crystal	symmetry	method	volume [Å³ per atom]
SrNi<sub>2</sub>Ge	No. 166	DFT-PBEsol	18.7